Computed values

| crystal | symmetry | case | functional | remark | result |
|---|---|---|---|---|---|
| wurtzite gallium(III) nitride | P6$_3$mc | Ni interstitial (Ni$_{\mathrm{i}}$), net spin 1 μB at charge +1 and 0 μB at charge 0 | r²SCAN + one-dimensional multiphonon theory with HSE06 coupling | other routes probably dominate; such values missed their lab check badly, and real capture can be far faster | electron capture cross section by direct multiphonon emission at 300 K for the defect in charge state +1 1.3e-15 cm² |
| diamond cubic silicon | - | Ge–vacancy pair (Ge$_{\mathrm{Si}}$–V$_{\mathrm{Si}}$), net spin 1 μB at charge -1 and 0 μB at charge -2, in a metastable form at charge -1 | DD-r²SCAN + one-dimensional multiphonon theory with HSE06 coupling | one vibration describes it poorly; such values missed their lab check badly, and real capture can be far faster | electron capture cross section by direct multiphonon emission at 300 K for the defect in charge state -1 1.2e-17 cm² |
| ferroelectric orthorhombic hafnium dioxide | - | Hf monovacancy (V$_{\mathrm{Hf}}$), net spin 1 μB at charge -3 and 0 μB at charge -4, in a metastable form at charge -4 | HSE06 + one-dimensional multiphonon theory | one charge is never the lowest (negative U); the carrier changes its orbital on the way; from an extrapolated curve; other routes probably dominate; such values missed their lab check badly, and real capture can be far faster | direct multiphonon hole capture cross-section at 300 K, charge state -4 6.8e-15 cm²; direct multiphonon hole capture cross-section at 150 K, charge state -4 1.1e-14 cm²; direct multiphonon hole capture cross-section at 450 K, charge state -4 5.2e-15 cm²; direct multiphonon rate coefficient for hole capture at T = 300 K into the defect with initial charge q = -4 4.3e-08 cm³/s; activation energy of the hole capture cross section near 300 K for charge state -4 -0.02 eV |
| beta-silicon nitride | P6$_3$/m | Au interstitial (Au$_{\mathrm{i}}$), net spin 1 μB at charge 0 and 0 μB at charge -1 | r²SCAN + one-dimensional multiphonon theory with HSE06 coupling | such values missed their lab check badly, and real capture can be far faster | electron capture cross section by direct multiphonon emission at 300 K for the defect in charge state 0 9e-21 cm² |
| 4H-silicon carbide | - | Co interstitial (Co$_{\mathrm{i}}$), net spin 1 μB at charge 0 and 0 μB at charge -1 | r²SCAN + one-dimensional multiphonon theory with HSE06 coupling | one charge is never the lowest (negative U); from an extrapolated curve; other routes probably dominate; depends on where the coupling is taken; such values missed their lab check badly, and real capture can be far faster | direct multiphonon hole capture cross-section at 300 K, charge state -1 2.5e-20 cm² |
| IGZO | P2/m | substitutional S impurity at the O site (S$_{\mathrm{O}}$), with its cations ordered, on the O site with 1 Ga + 3 In neighbours at a mean 2.15 Å, net spin 0 μB at charge +6 and 1 μB at charge +5, in a metastable form at charge +6 | r²SCAN + one-dimensional multiphonon theory with HSE06 coupling | it has rearranged away from the named sites; the same atoms are lower as another defect; one charge is never the lowest (negative U); an unsure charge correction; the carrier changes its orbital on the way; from an extrapolated curve; near or past the s-wave limit, so it only shows fast capture; such values missed their lab check badly, and real capture can be far faster | electron capture cross section by direct multiphonon emission at 300 K for the defect in charge state +6 1.2e-12 cm² |